{"formula": "Mn2GaBi3", "sg": "P-4m2", "xc": "PBEsol", "bulk modulus K [GPa]": 61}
{"formula": "V2WSi6", "sg": "C222", "xc": "PET-MAD-S 1.6 (machine-learned potential)", "bulk modulus K [GPa]": 185}
{"formula": "NbW2C", "sg": "Cmcm", "xc": "PBEsol", "bulk modulus K [GPa]": 308}
{"formula": "Sc3Pt2Zn", "sg": "P4/mmm", "xc": "MACE-MPA-0 (machine-learned potential)", "bulk modulus K [GPa]": 106}
{"formula": "MoNi3", "sg": "P63/mmc", "xc": "MACE-MPA-0 (machine-learned potential)", "bulk modulus K [GPa]": 205}
{"formula": "Zr3Te2Se", "sg": "R32", "xc": "vdW-DF-C09", "bulk modulus K [GPa]": 108}
{"formula": "Pt4Cu", "sg": "I4/m", "xc": "MACE-MPA-0 (machine-learned potential)", "bulk modulus K [GPa]": 227}
{"formula": "Zr2ZnAl", "sg": "P4/mmm", "xc": "MACE-MPA-0 (machine-learned potential)", "bulk modulus K [GPa]": 101}
{"formula": "NiZnSn2O6", "sg": "R3", "xc": "PBEsol", "bulk modulus K [GPa]": 172}
{"formula": "Sc2MoAl3", "sg": "R-3m", "xc": "PET-OMAD-S (machine-learned potential)", "bulk modulus K [GPa]": 96}
{"formula": "Hf2VAu", "sg": "P4/mmm", "xc": "PBEsol", "bulk modulus K [GPa]": 149}
{"formula": "ScAgAl", "sg": "P-6m2", "xc": "HSE06", "bulk modulus K [GPa]": 88}
{"formula": "In2GaP2Sb", "sg": "P3m1", "xc": "PBEsol", "bulk modulus K [GPa]": 58}
{"formula": "Cd4SnTe5", "sg": "R-3m", "xc": "MACE-MPA-0 (machine-learned potential)", "bulk modulus K [GPa]": 43}
{"formula": "ordered Ti0.25Hf0.75B", "sg": "Pmm2", "xc": "PBEsol", "bulk modulus K [GPa]": 202}
{"formula": "V6Mo", "sg": "R-3", "xc": "MACE-MPA-0 (machine-learned potential)", "bulk modulus K [GPa]": 193}
{"formula": "NiLa3O", "sg": "Pm-3m", "xc": "SG4", "bulk modulus K [GPa]": 74}
{"formula": "MgBi2HfO6", "sg": "R3", "xc": "SevenNet-0 (machine-learned potential)", "bulk modulus K [GPa]": 85}
{"formula": "In5GaAs6", "sg": "C222", "xc": "PET-MAD-S 1.6 (machine-learned potential)", "bulk modulus K [GPa]": 56}
{"formula": "La6AlInC2", "sg": "Fm-3m", "xc": "HSE06", "bulk modulus K [GPa]": 59}
{"formula": "TiCuPtAl", "sg": "F-43m", "xc": "PET-OMat-S (machine-learned potential)", "bulk modulus K [GPa]": 160}
{"formula": "IrNiSn4", "sg": "P4/mmm", "xc": "PET-OMat-S (machine-learned potential)", "bulk modulus K [GPa]": 90}
{"formula": "BaPbSn2F8", "sg": "Imm2", "xc": "PBEsol", "bulk modulus K [GPa]": 43}
{"formula": "RbNa2P", "sg": "Fm-3m", "xc": "MACE-MPA-0+D3(BJ) (machine-learned potential)", "bulk modulus K [GPa]": 32}
{"formula": "In5AlP6", "sg": "P3m1", "xc": "PBEsol", "bulk modulus K [GPa]": 70}
{"formula": "RbAuTeSe2", "sg": "C2/c", "xc": "PBEsol", "bulk modulus K [GPa]": 19}
{"formula": "Sc2HfIr2", "sg": "P-3m1", "xc": "HSE06", "bulk modulus K [GPa]": 144}
{"formula": "TaMoRu3Co3", "sg": "P4mm", "xc": "PBEsol", "bulk modulus K [GPa]": 295}
{"formula": "Mg4ZnS5", "sg": "R3m", "xc": "PET-MAD-S 1.6 (machine-learned potential)", "bulk modulus K [GPa]": 61}
{"formula": "BaSr2NiSi2O8", "sg": "P-3m1", "xc": "MACE-MPA-0 (machine-learned potential)", "bulk modulus K [GPa]": 104}
{"formula": "ordered KNaS0.5Te0.5", "sg": "P4mm", "xc": "PBEsol", "bulk modulus K [GPa]": 21}
{"formula": "NaLi2YAs2", "sg": "P-3m1", "xc": "MACE-MPA-0 (machine-learned potential)", "bulk modulus K [GPa]": 52}